Simulation summary

Sc4Ir2Rh (R-3m) | PET-OMat-S (machine-learned potential) (remark: without LO-TO splitting) | ω_max(Γ) 262 cm^-1
Mg6Si2N (Fm-3m) | PET-OMat-S (machine-learned potential) (remark: without LO-TO splitting) | ω_max(Γ) 521 cm^-1